DFT results

formula  symmetry  system  functional  In-O bond length (most elongated bond of this type) under a shear strain of 0% [Å]  In-O bond length (most elongated bond of this type) under a shear strain of 1.4% [Å]  In-O bond length (most elongated bond of this type) under a shear strain of 3.5% [Å]  In-O bond length (most elongated bond of this type) under a shear strain of 7% [Å]  In-O bond length (most elongated bond of this type) under a shear strain of 10.5% [Å]  In-O bond length (most elongated bond of this type) under a shear strain of 14% [Å]
indium oxide (In2O3)  Ia-3, cubic  bixbyite (Ia-3), shear system (011)[1-11] with the other five stress components relaxed  r2SCAN  2.228  2.237  2.252  2.281  2.316  2.363